A neutral Al-on-P antisite defect (site 2 of 4) in rhombohedral Al2PAs in #160 (48-atom supercell) was studied in HSE06 (remark: doubtful: the moment doesn't fit the electron count, so bands are partly filled on this k-mesh), where its theoretical widest gap near the Fermi level equals 0.569 eV, its theoretical gap between filled and empty levels equals 0.000 eV, its net spin moment of the cell equals 1 μB and its largest spin moment on one atom equals 0.086 μB. monoclinic BaSr2Mn2Si4O14 in #5 was studied in r2SCAN, where its theoretical widest gap near the Fermi level equals 1.740 eV and its theoretical gap between filled and empty levels equals 1.740 eV. A sheet of TeS2 in C2 (2 layers) was studied in LDA, where its ionization energy equals 5.81 eV. A (110) film of BaSrIn (roughly 14 Å in thickness, outermost Ba sites occupied by La) was studied in PBEsol, where its mean distance to the nearest neighbour equals 3.369 Å, its height between the outermost atoms equals 11.39 Å and its distance from a replaced site to the nearest atom of the rest of the film equals 3.192 Å.